{"formula": "Ru", "sg": "P6_3/mmc", "case": "substitutional Rh solute on the Ru site at the (0001) deformation fault (I2)", "xc": "r2SCAN meta-GGA", "remark": "this method missed its lab check", "Δγ per 1% of sites (dilute random solution estimate) [mJ/m²]": -7.0}
{"formula": "TiN(001)/a-ZrO2/TiN(001) MIM structure with 5.2 added oxygen atoms per nm²", "case": "model's 7 Zr atoms bonded to eight O in the amorphous ZrO2 in a stack", "xc": "PBEsol on r²SCAN geometries", "remark": "atoms' shifts narrowly missed their lab check; one small model of the interface; the shift's zero is unsure by a few tenths of an eV", "site-averaged initial-state Zr 3d XPS shift relative to the mean line 3 to 5.5 Å away from the metal in amorphous ZrO2 [eV]": 0.10, "minimum initial-state ΔE_B(Zr 3d) relative to the mean E_B at 3–5.5 Å from the metal in amorphous ZrO2 [eV]": -0.14, "highest initial-state Zr 3d chemical shift referenced to the mean peak position in amorphous ZrO2 between 3 and 5.5 Å from the metal [eV]": 0.42}